Calculated properties

mBJ gives Sc2Se2Te (Immm) (+1% biaxial strain in the (001) plane) (remark: doubtful) a hole effective mass m_h* harmonically averaged over directions of 0.301 m_0. rev-vdW-DF2 gives In5Ga3Se8 (P3m1) an enthalpy of formation of -0.49 eV atom⁻¹.